{"formula": "NiZn2O4", "sg": "Imma", "case": "neutral O vacancy (next to 2 Ni and 2 Zn), 28-atom cell", "xc": "PBEsol+DMFT", "maximum PM-phase persistent d-shell moment [Bohr magnetons]": 0.860, "max. d-shell μ_inst [Bohr magnetons]": 1.337}
{"formula": "Ge2BiInTe5", "sg": "P3m1, No. 156", "case": "substitutional zinc on the indium site (ZnIn), 1 out of 4", "xc": "HISS", "D(E) averaged from about 0.4 eV below to about 0.4 eV above EF [states/eV per atom]": 0.122}
{"formula": "(010)-oriented In4GaPAs4 surface", "sg": "Cm, No. 8", "case": "8.4 Å thin film", "xc": "DFT-LDA", "conduction band minimum below the vacuum level [eV]": 4.29}
{"formula": "La3Ir8In", "sg": "R3m, No. 160", "case": "substitutional germanium on the indium site (GeIn), 1 out of 4", "xc": "HSE06 hybrid DFT", "substitutional energy [eV]": 0.09}
{"formula": "(110)-oriented Ta2MoGa surface", "sg": "P4/mmm, No. 123", "case": "9.4 Å thin film", "xc": "rMS-RPBEl", "theoretical energy band gap [eV]": 0.00}
{"formula": "(001)-oriented PdTeI surface", "sg": "P4_2/mmc, No. 131", "case": "8.4 Å thin film", "xc": "r2SCAN meta-GGA", "nearest-neighbor distance averaged over all atoms [Å]": 2.669, "distance between the top and bottom atomic planes of the slab [Å]": 6.177, "shortest nearest-neighbor distance [Å]": 2.608}
{"formula": "Zr2Co3Si4", "sg": "P21/c", "xc": "r2SCAN meta-GGA", "D(E) averaged from about 0.4 eV below to about 0.4 eV above EF [states/eV per atom]": 0.507}
{"formula": "(10-10)-oriented NaGeP surface", "sg": "P6_3mc, No. 186", "case": "12.5 Å thin film", "xc": "HISS", "remark": "doubtful: it includes the strain energy of another functional's geometry", "E_surf [J/m²]": 0.95}
{"formula": "(110)-oriented Ir2InGa surface", "sg": "P4/mmm, No. 123", "case": "10.5 Å thin film", "xc": "HSE06 hybrid DFT", "remark": "doubtful: it includes the strain energy of another functional's geometry", "E_surf [J/m²]": 1.77}
{"formula": "PtV2S6", "case": "substitutional titanium on the vanadium site (Ti_{V}) in a sheet, 1 out of 6", "xc": "r2SCAN meta-GGA", "remark": "doubtful", "WF [eV]": 5.87}
{"formula": "Y2Ni4ZnAs3", "sg": "P-4m2, No. 115", "case": "neutral native nickel interstitial (Ni_{i}), 30-site supercell, all Δμ = 0 relative to the elemental phases", "xc": "PET-OMat-S (machine-learned potential)", "formation energy [eV]": 1.94}
{"formula": "USeO5", "sg": "P2_1/m, No. 11", "case": "two-dimensional structure, 2L", "xc": "r2SCAN+D3(BJ)", "conduction band minimum below the vacuum level [eV]": 4.95}